First-principles data

hydroxylated (101) surface of α-cristobalite SiO$_{2}$, 4.9 OH nm⁻², all single silanols, reaction O-GaEt2* + OH → O-GaEt(OH)* + Et (ligand's substitution by a radical; following O-H* + GaEt3 → O-GaEt2* + C2H6; the grafted Ga is bonded to one O and one OH of the surface), 1.63 nm² surface cell
functional: HSE06-D3(BJ)//r2SCAN+rVV10
remark: not checked against measurements; an electron probably moves on adsorption; the surface has already gained unpaired spins
adsorption energy of the reactant before it reacts (negative values mean binding): -2.11 eV

alpha-Al$_{2}$O$_{3}$, gallium–vacancy defect pair (Ga$_{\mathrm{Al}}$–V$_{\mathrm{Al}}$), charge 0, spin 3/2, about C1 symmetry, nucleus: O with 3 Al at 1.86 to 1.93 Å, 3.28 Å from the atom with the most spin
functional: PBEsol on HSE06 geometries
remark: a state with opposed spins is lower; the ground state is unsure
isotropic part of the ¹⁷O hyperfine tensor: -8.65 MHz
anisotropic ¹⁷O hyperfine coupling constant b (A∥ = a + 2b): -30.2 MHz
¹⁷O quadrupole coupling constant: -8.70 MHz
Voronoi spin population of the atom: 0.589 electrons

InGaZnO$_{4}$ (amorphous, quench rate = 3 K/ps), O atom (bonded to 2 In and 1 Ga at 1.86 to 2.31 Å), quenched structure 6, no defects
functional: r²SCAN
remark: such values missed their lab check; a learned potential made the glass
¹⁷O C_Q: -2.93 MHz
quadrupolar asymmetry parameter η$_{Q}$: 0.85

hexagonal La2O3 (space group P-3m1), Ge on La's site next to N on O's site, charge +1, spin 1/2, on the O site with 4 La at a mean 2.39 Å, about C1 symmetry, nucleus: N with 1 Ge at 1.83 Å and 4 La at 2.61 to 3.26 Å, part of the defect and with the most spin
functional: r2SCAN on HSE06 geometries
remark: this charge is never the stable one
Voronoi spin population of the atom: 0.797 electrons

reaction (CH3)2NNH2* → N(CH3)2* + NH2* on Ru(0001) precovered with 1.9 (MeCp) per nm², surface cell area 1.59 nm²
functional: RPBE//rev-vdW-DF2
remark: any barrier to entering the layer is left out
energy of the activated complex relative to the reactant in the gas phase: 0.53 eV

In(CH3)3* on clean IrO$_{2}$(110), coverage 0.83 per nm², reacted: split into InCH3 (on Ir and O), CH3 (on O) and CH3 (on Ir), 2 In-C bonds opened
functional: r2SCAN+rVV10
remark: distant slab atoms move, so it may depend on the cell's size; the thin slab distorts
adsorbate Bader charge (all original atoms): 1.31 e
work function change upon adsorption: -1.29 eV

c-Si, substitutional chlorine atom, charge state +2, 1 unpaired electron, free-carrier scattering neglected, defect concentration 1 × 10²⁰ cm⁻³, T = 300 K, RTA
functional: r2SCAN + T-matrix and Boltzmann transport
remark: this method missed its lab check on dopants that give free carriers; leaves out scattering by the defect's spin or reorientation; rough, as an atom is too loosely held to be harmonic; its structure depends on the supercell's size
ν at 50% cumulative κ$_{L}$: 4.2 THz
mean free path below which phonons carry 50% of the heat: 55 nm

reaction Ni(EtCp)2* → Ni(EtCp)* + (EtCp)* on Al/Ni-terminated NiAl(110) precovered with 21.9 Ni per nm², surface cell area 1.64 nm²
functional: harmonic transition-state theory on RPBE//rev-vdW-DF2
remark: the program warned about an electronic state; may include the slab's own magnetism; the path may rise further; only an estimate, as no saddle converged; may be too fast, as any rise to the separated fragments isn't counted
log10 of the rate constant of the forward reaction in s⁻¹ at 200 °C: -2.2
log10 of the rate constant of the forward reaction in s⁻¹ at 300 °C: 0.4
log10 of the rate constant of the forward reaction in s⁻¹ at 400 °C: 2.2

cubic Y2O3 (space group Ia-3), Al on Y's site, on the Y site with 6 O neighbours at a mean 2.28 Å, net spin 1 μB at charge +1 and 0 μB at charge 0
functional: DD-r2SCAN + one-dimensional multiphonon theory with HSE06 coupling
remark: the host also self-traps holes; from an extrapolated curve; such values missed their lab check badly, and real capture can be far faster
direct multiphonon hole capture cross-section at 300 K, charge state 0: 2.1e-15 cm²

HfO2 (space group Pca21), interstitial O, net spin 0 μB at charge +2 and 1 μB at charge +1, in a metastable form at charge +1
functional: DD-r2SCAN
remark: one charge is never the lowest (negative U)
trap level E$_{t}$ − E$_{v}$ (2+/+): 2.31 eV
trap depth E$_{c}$ − E$_{t}$ (2+/+): 4.56 eV

hydroxylated ZrO$_{2}$ (monoclinic) ($\bar{1}$11), 4.5 bridging OH/nm^2, reaction O-H* + SiH2Cl2 → O-SiH2Cl* + HCl (first ligand exchange), 1.33 nm² surface cell
functional: r2SCAN+rVV10
r(Si-O), bond formed, in the product geometry: 1.63 Å

Mo((CH3)3CN)2(N(CH3)2)2 adsorbed on Si-terminated tetragonal MoSi2(112) precovered with 4.8 CH3 per nm², 1.65 nm² cell
functional: RPBE//rev-vdW-DF2
remark: the same calculation in rev-vdW-DF2 missed its lab check on clean surfaces; it binds differently on the clean surface
ΔΔE_ads vs. clean surface (positive = weaker binding): 0.43 eV